According to RPBE, H diffusion in bulk hcp Ru (remark: the same calculation in r2SCAN missed its lab check) has an energy penalty for substitutional occupancy by H relative to its most stable state there of 2.27 eV and an energy of the H interstitial relative to the lowest-energy H configuration there of 0.00 eV.